First-principles data

crystal; case; theory; remark; result
H_i near the SiO2/Si-strained Si0.75Ge0.25(001) interface; 6.8 Å deep in Si0.75Ge0.25 (interface 2), coordination 1 Ge + 1 Si in charge state +1, 1 Si in charge state -1; HISS; "one site in one model; a metastable level in HSE06; its depth differs with its charge; the same calculation in HSE06 missed its lab check"; transition level above valence band of Si0.75Ge0.25 (0/-1) 0.55 eV
H interstitial near the interface between HfO2/SiO2 and Si0.75Ge0.25(001) strained to Si; 0.4 Å from interface 4 on the Si0.75Ge0.25 side, bottom Si0.75Ge0.25(001) surface in contact with SiO2, bound to 2 Si in the +1 charge state and 1 Si in the -1 state; DFT-r2SCAN; "one site in one model; one charge is only metastable; the same calculation in HSE06 missed its lab check"; transition level above valence band of Si0.75Ge0.25 (0/-1) -0.06 eV
H_i near the pseudomorphic Si0.75Ge0.25/Si(001) interface; 4.1 Å into the Si from interface 1, bonded to 2 Si at charge +1, bonded to 1 Si at charge -1; DFT-HSE06; "one site in one model; a metastable level; this method missed its lab check"; "transition level above valence band of Si0.75Ge0.25 (0/-1) 0.39 eV; transition level below conduction band of Si0.75Ge0.25 (0/-1) 0.52 eV; transition level above valence band of Si (0/-1) 0.65 eV; transition level below conduction band of Si (0/-1) 0.48 eV"